At the DFT-PBEsol level, Cr4AlN3 (space group P6_3/mmc, no. 194) shows a total magnetic moment per atom of 0.75 Bohr magnetons per atom.
According to DFT-PBE, Sr2ZrRuO6 (space group I4/m, no. 87) has a total magnetic moment per atom of 0.20 Bohr magnetons per atom.
According to DFT-PBE, NbVO4 (space group Pmn2_1, no. 31) has a total magnetic moment per atom of 0.33 Bohr magnetons per atom.
Experiment gives FePd3 (Pm-3m) a saturation moment per atom of 1.1 μB (Cu3Au type, atomically ordered, low temperature). At the WC level, L12 FePd3 (space group Pm-3m) shows a total magnetic moment per atom of 1.07 Bohr magnetons per atom.
According to DFT-PBE, CrMn4Co10Si5 (space group R-3m, no. 166) has a total magnetic moment per atom of 1.20 Bohr magnetons per atom.
At the PBE+U level, GdGaOSe2 (space group Pca2_1, no. 29) shows a total magnetic moment per atom of 0.00 Bohr magnetons per atom.
At the DFT-PBE level, MnFe2Co (space group C2/m, no. 12) (uniaxially strained by -1.2% along [100]) shows a total magnetic moment per atom of 2.04 Bohr magnetons per atom.
According to DFT-HSE06, VMoSSe3 (space group P3m1) (on the lattice of WMoSSe3) has a total magnetic moment per atom of 0.17 Bohr magnetons per atom.
At the DFT-r2SCAN level, Cs2Fe3HfF12 (space group C2/m, no. 12) shows a total magnetic moment per atom of 0.22 Bohr magnetons per atom.
According to DFT (LDA), Co2SiO4 (space group Fd-3m) (+3% biaxial strain in the (001) plane) has a total magnetic moment per atom of 0.86 Bohr magnetons per atom.
At the DFT-PBE level, LaFeSe3 (space group Pm-3m, no. 221) (same cell size and shape as LaFeS3) shows a total magnetic moment per atom of 0.49 Bohr magnetons per atom.
According to DFT-r2SCAN, MgAg2CoF7 (space group Ima2) has a total magnetic moment per atom of 0.00 Bohr magnetons per atom.
At the revTPSS level, MnSiCO (space group Cm) (+0.75% biaxial strain in the (001) plane) shows a total magnetic moment per atom of 0.00 Bohr magnetons per atom.
According to DFT (LDA), Ti2CoSi (space group F-43m) (-2% biaxial strain in the (001) plane) has a total magnetic moment per atom of 0.69 Bohr magnetons per atom.
According to DFT-PBEsol, Mn2Ni4ZnGe (space group C2/m, no. 12) (uniaxially strained by -2.4% along [001]) has a total magnetic moment per atom of 1.00 Bohr magnetons per atom.
At the DFT-PBE level, Ni6GaAl (space group P4/mmm, no. 123) (under biaxial strain of +3% in the (001) plane) shows a total magnetic moment per atom of 0.11 Bohr magnetons per atom.
At the WC level, Fe2CoPt (space group Cmcm, no. 63) (sheared by +4.5% between the [010] and [100] axes) shows a total magnetic moment per atom of 1.84 Bohr magnetons per atom.
At the DFT-PBEsol level, hexagonal Gd2O3 (under uniaxial strain of -4.5% in the [1-100] direction, other dimensions fixed) shows a total magnetic moment per atom of 2.80 Bohr magnetons per atom.
According to vdW-DF-cx, HfTiV2O8 (space group C222, no. 21) (same cell size and shape as HfTiZr2O8) has a total magnetic moment per atom of 0.17 Bohr magnetons per atom.
According to DFT-PBEsol, beta-MnO2 (space group P4_2/mnm, no. 136) (remark: not the ground state) has a total magnetic moment per atom of 0.99 Bohr magnetons per atom.
At the DFT-PBE level, MnCoAlSn (space group F-43m, no. 216) shows a total magnetic moment per atom of 1.07 Bohr magnetons per atom.
At the DFT-r2SCAN level, MnZnAsF (space group P3m1, no. 156) (pressurized to 6 GPa) shows a total magnetic moment per atom of 1.22 Bohr magnetons per atom.
According to DFT-r2SCAN, K3VB2O6 (space group Pnnm, no. 58) has a total magnetic moment per atom of 0.17 Bohr magnetons per atom.
According to PBE+U, BaB2VO6 (space group R-3, no. 148) has a total magnetic moment per atom of 0.10 Bohr magnetons per atom.
According to DFT-PBE, Cr4Ta4Si7 (space group I4/mmm) has a total magnetic moment per atom of 0.00 Bohr magnetons per atom.
At the DFT-r2SCAN level, MnCoPd3Ni3 (space group P-4m2, no. 115) (-3% biaxial strain in (001), no Poisson relaxation) shows a total magnetic moment per atom of 1.14 Bohr magnetons per atom.
According to DFT-PBEsol, CoNiCu2 (space group Imm2, no. 44) (under uniaxial strain of +3% in the [001] direction, other dimensions fixed) has a total magnetic moment per atom of 0.50 Bohr magnetons per atom.
According to DFT-PBE, ReCoB (space group Pnma, no. 62) has a total magnetic moment per atom of 0.00 Bohr magnetons per atom.
At the DFT (LDA) level, MnCl2 (space group P-3m1, no. 164) (remark: not the ground state) shows a total magnetic moment per atom of 1.67 Bohr magnetons per atom.
At the DFT-PBEsol level, Eu2HgCd (space group Fm-3m, no. 225) (same cell size and shape as Eu2HgIn) shows a total magnetic moment per atom of 3.53 Bohr magnetons per atom.
According to DFT-r2SCAN, EuSn3 (space group P4/mmm) has a total magnetic moment per atom of 0.00 Bohr magnetons per atom.
According to DFT-PBE, Ru2FeBi (space group Fm-3m) (on the lattice of Ru2FeSn) (remark: doubtful) has a total magnetic moment per atom of 1.07 Bohr magnetons per atom.